Calculated properties

At the TPSS level, monoclinic Au2Cs2SeS5 [C2] (remark: doubtful) shows a hole conductivity effective mass (directional harmonic mean) of 1.922 m_0.

At the r²SCAN level, Fe5Ga2Si [I4/mmm] (+1.5% biaxial strain in the (001) plane, other dimensions held) shows a net magnetization of 1.3 Bohr magnetons per atom.

At the rMS-RPBEl level, MoAu4 [C2/m] shows a net magnetization of 0.0 Bohr magnetons per atom.

According to r²SCAN+D3(BJ), SeBr3 [Cm] has a hole conductivity effective mass (directional harmonic mean) of 2.771 m_0.

According to BEEF-vdW, tetragonal Cu4MnS5 [I-4] has a net magnetization of 0.1 Bohr magnetons per atom.

According to SevenNet-l3i5 (machine-learned potential), trigonal Cu2ScLaO4 [P-3m1] has an E_f of -2.2 eV atom⁻¹.

According to TASK, orthorhombic silicon diselenide [Ibam] (under 4 GPa pressure) has a median energy of optical transitions of 7.457 eV.

At the PET-OMat-S (machine-learned potential) level, cubic PdScLiGe [P-43m] shows an E_f of -0.6 eV atom⁻¹.

According to LDA, rhombohedral BiRbSTe [R3m] has a softest optical mode frequency at q = 0 (negative if unstable) of 63.83 1/cm.

At the r²SCAN level, KCoF3 [P4/mmm] (-0.75% uniaxial strain along [001]) shows an average transverse strain of 0.158 %.

At the HSE level, rhombohedral Mn3CrV2 [R-3m] shows a volume of 11 Å³ per atom.

At the GGA-PBEsol level, monoclinic TiZrHf2O8 [Pm] shows a volume of 20 Å³ per atom.